First-principles data

At the r2SCAN+rVV10 with HSE06 band edges level, niobium incorporated on the tin sublattice in berndtite (tin disulfide) in P3̄m1 (in the growth regime where the defect forms most readily) shows a formation energy ΔEf with the Fermi level at the center of the bandgap of 0.85 eV.
At the r2SCAN with HSE06 band edges level, iron incorporated on the gallium sublattice in SrLaGaO₄ (strontium lanthanum gallate) in I4mm (in the growth regime where the defect forms most readily) (remark: further charges may be stable) shows a formation energy ΔEf with the Fermi level at the center of the bandgap of 0.28 eV.
At the r2SCAN with HSE06 band edges level, Ni on Rh's site in ZnRhF5 in C2/c (in the growth that favours it most) (remark: further charges may be stable) shows a formation energy ΔEf with the Fermi level at the center of the bandgap of -0.43 eV.
According to r2SCAN with HSE06 band edges, promethium incorporated on the cadmium sublattice in Cu₂CdGeTeS₃ in Cm (in the growth regime where the defect forms most readily) has a formation energy ΔEf with the Fermi level at the center of the bandgap of 1.32 eV.
According to r2SCAN with HSE06 band edges, carbon incorporated on the phosphorus sublattice in chalcopyrite zinc tin phosphide in I4̄2d (in the growth regime where the defect forms most readily) has a formation energy ΔEf with the Fermi level at the center of the bandgap of 2.26 eV.
According to r2SCAN with HSE06 band edges, Ti on Ta's site in Sr2TaN3 in C2/c (in the growth that favours it most) has a formation energy ΔEf with the Fermi level at the center of the bandgap of 0.35 eV.
At the r2SCAN+rVV10 with HSE06 band edges level, a tellurium-site vacancy in ordered ZnTe₀.₅Se₀.₅ in R3m (in the growth regime where the defect forms most readily) shows a formation energy ΔEf with the Fermi level at the center of the bandgap of 2.02 eV.
At the r2SCAN with HSE06 band edges level, Sc vacancy in CuScHfS4 in Imma (in the growth that favours it most) (remark: further charges may be stable) shows a formation energy ΔEf with the Fermi level at the center of the bandgap of 2.30 eV.
According to r2SCAN with HSE06 band edges, an oxygen-site vacancy in BaAl₂Sb₂O₇ in R32 (at (-0.0, 0.59, 0.07), Wyckoff 18f, defect E_form minimized over allowed chemical potentials) has a formation energy ΔEf with the Fermi level at the center of the bandgap of 2.44 eV.
According to r2SCAN with HSE06 band edges, Eu on Sr's site in BaSr2MgSi2O8 in P-3m1 (in the growth that favours it most) (remark: Its formation energy is below zero at every Fermi level, so either the crystal takes up this defect in bulk, or a competing phase that would limit it isn't listed) has a formation energy ΔEf with the Fermi level at the center of the bandgap of -0.17 eV.
According to r2SCAN with HSE06 band edges, O vacancy in Na2PdP2O7 in C2/c (site 8f at 0.11 0.22 0.01, in the growth that favours it most) (remark: further charges may be stable) has a formation energy ΔEf with the Fermi level at the center of the bandgap of 1.96 eV.
According to r2SCAN with HSE06 band edges, interstitial H in Sm2O2(CN2) in P-3m1 (in the growth that favours it most) has a formation energy ΔEf with the Fermi level at the center of the bandgap of 1.70 eV.
At the r2SCAN with HSE06 band edges level, interstitial sulfur in tetragonal chalcocite (copper(I) sulfide) (in the growth regime where the defect forms most readily) shows a formation energy ΔEf with the Fermi level at the center of the bandgap of 2.01 eV.
According to r2SCAN with HSE06 band edges, silicon incorporated on the gallium sublattice in BaGa(BO₃)F₂ in P6₃/m (in the growth regime where the defect forms most readily) has a formation energy ΔEf with the Fermi level at the center of the bandgap of -0.08 eV.
At the r2SCAN with HSE06 band edges level, a copper interstitial defect in α-tellurium dioxide in P4₁2₁2 (in the growth regime where the defect forms most readily) shows a formation energy ΔEf with the Fermi level at the center of the bandgap of 1.39 eV.
According to r2SCAN with HSE06 band edges, interstitial oxygen in antiperovskite Ca₃SnO (in the growth regime where the defect forms most readily) has a formation energy ΔEf with the Fermi level at the center of the bandgap of 2.24 eV.